DFT results

r²SCAN run on WRuB4 [P-6m2], (11-20)-oriented surface, 4.4 Å thick film finished: DOS within ~0.2 eV of E_F = 0.405 states/eV per atom
HSE06 run on PdNi2Si4 [R-3m], (10-11)-oriented surface, 12.6 Å thick film finished: DOS within ~0.2 eV of E_F = 0.300 states/eV per atom
PBEsol run on ScTa2Ga4 [I4/mmm] finished: DOS within ~0.2 eV of E_F = 0.388 states/eV per atom
HSE12s run on Ca2LaZn3 [P4/mmm], (110) surface, 10.2 Å film finished: DOS within ~0.2 eV of E_F = 0.760 states/eV per atom
LDA run on α-FeSi2, (110)-oriented surface, 7.6 Å thick film finished: DOS within ~0.2 eV of E_F = 0.652 states/eV per atom
r²SCAN run on RhPt2Zn3 [P4/mmm] finished: DOS within ~0.2 eV of E_F = 0.211 states/eV per atom
HSEsol run on NbRu3 [P6_3/mmc], (0001)-oriented surface, 6.5 Å thick film finished: DOS within ~0.2 eV of E_F = 0.708 states/eV per atom
HISS run on ZrTa3Ga2 [Fmm2] finished: DOS within ~0.2 eV of E_F = 0.407 states/eV per atom
vdW-DF-C09 run on MgPd3P [P2_1/m], (010)-oriented surface, 7.8 Å thick film finished: DOS within ~0.2 eV of E_F = 0.520 states/eV per atom
r²SCAN run on Ti2AlC [R3m], (11-20)-oriented surface, 4.5 Å thick film finished: DOS within ~0.2 eV of E_F = 0.839 states/eV per atom
PBEsol run on Hf3Au5 [P4/mmm] finished: DOS within ~0.2 eV of E_F = 0.536 states/eV per atom, G_VRH = 44.57 GPa, Hill Young's modulus E_H = 123.0 GPa, elastic stiffness coefficient c11 = 191.7 GPa, elastic stiffness coefficient c12 = 173.7 GPa, elastic stiffness coefficient c13 = 141.2 GPa
HSE06 run on Fe6Ge2P [P-62m], (10-10)-oriented surface, 10.9 Å thick film finished: DOS within ~0.2 eV of E_F = 0.288 states/eV per atom, electron spin polarization in an energy window around E_F = 1.97 %, maximum spin magnetic moment on a single atom = 3.099 μ_B
PBEsol run on TiNi3Zn2 [P4/mmm], (101) surface, 10.5 Å film finished: DOS within ~0.2 eV of E_F = 0.767 states/eV per atom
SCAN+rVV10 run on V6Mo [R-3], (11-20) surface, 5.6 Å film finished: DOS within ~0.2 eV of E_F = 1.488 states/eV per atom
HSE06 run on Sc3Rh4Zn [R-3m], (10-10) surface, 5.1 Å film finished: DOS within ~0.2 eV of E_F = 0.410 states/eV per atom
PBEsol run on CoFe [Cmme] finished: DOS within ~0.2 eV of E_F = 1.065 states/eV per atom, ⟨v_F⟩ = 2.805 10⁵ m/s, electron spin polarization in an energy window around E_F = -64.02 %, maximum spin magnetic moment on a single atom = 2.501 μ_B; vs measured: Fe0.5Co0.5 (B2, Pm-3m): ordered moment = 3 μB (for Fe, ordered alloy, approximate value, polarised neutron diffraction)